Computed values

| compound | space group | system | functional | remark | mean lattice thermal conductivity in r2SCAN with dispersion forces at 300 K [W/(m K)] | lattice thermal conductivity in its worst direction at 300 K by the Boltzmann equation in r2SCAN [W/(m K)] | ratio of the best direction's lattice thermal conductivity to the worst's at 300 K by the Boltzmann equation in r2SCAN |
|---|---|---|---|---|---|---|---|
| Zn2CoS3 | I-4m2 | temperature: 300 | Boltzmann equation in r2SCAN+rVV10 | without scattering by spins | 34.2 | 28.81 | 1.28 |